1. ordered In0.25Ga0.25Al0.5Sb (space group P-4m2): PBEsol+D3 (remark: doubtful) conduction-band effective mass 0.11 mₑ
2. Ti3CN2 (space group Cm): DFT-PBEsol enthalpy of formation -1.1 eV atom⁻¹
3. ordered KLiMg0.5Zn0.5Te2 (space group Cm): TASK conduction-band effective mass 0.30 mₑ
4. ZrMo3Ge2 (space group I4mm): DFT-PBEsol DOS within ~0.2 eV of E_F 0.711 states/eV per atom, unscreened plasma energy averaged over polarisation directions 2.926 eV, ω_p (basal plane) 3.011 eV, free-carrier plasma energy in the c direction 2.749 eV, direction-averaged ρλ 18.75 10⁻¹⁶ Ω m², in-plane ρλ product 18.32 10⁻¹⁶ Ω m²
5. RbNa2AgSO (space group Pmn21): DFT-HSE06 conduction-band effective mass 0.58 mₑ
6. RhNiIn2 (space group Fm-3m): DFT-r2SCAN enthalpy of formation -0.3 eV atom⁻¹
7. Ta3In (space group P4/mmm), -1.2% biaxial strain parallel to (100): rev-vdW-DF2 (remark: without LO-TO splitting) highest Γ-point phonon frequency 182 cm⁻¹
8. MgCd3S2Se2 (space group R3m), on the lattice of MgPb3S2Se2: DFT-r2SCAN lowest zone-centre optic mode frequency (negative when imaginary) -51.30 cm⁻¹
9. ordered ZnSe0.125Te0.875 (space group P3m1), (10-10)-plane biaxial strain: -3%, cell clamped out of plane: DFT-HSE06 average nearest-neighbour interatomic distance 2.569 Å, shortest Zn–neighbor distance in the first coordination shell 2.428 Å, first-shell Zn bond distance (max.) 2.612 Å
10. HfSeH2 (space group R-3m): rev-vdW-DF2 directionally averaged hole effective mass (harmonic mean) 0.530 mₑ
11. ordered HgS0.2Se0.2Te0.6 (space group R3m): r²SCAN+SOC (remark: doubtful: it includes the strain energy of another functional's geometry) enthalpy of formation -0.2 eV atom⁻¹
12. RbKAuAs (space group Amm2): r²SCAN+D3(BJ) cell volume per atom 30 Å^3/atom